Computed values

| Crystal | System | Functional | Remark | Infrared band strength per cell, summed over the two in-plane axes [km/mol] |
|---|---|---|---|---|
| α-cristobalite SiO2(101) with 4.9 single silanols per nm² | band of the O-H stretch of hydrogen-bonded OH bonded to Si (the 2nd highest in wavenumber of 3 such; one mode per cell) at the reacting site after the step O-H* + Si(nPr)(OMe)3 → O-Si(OMe)3* + C3H8, 1.6 nm² cell | DFT-PBEsol | not checked against measurements; the product may have lower forms; rough, from few k-points | 1000 |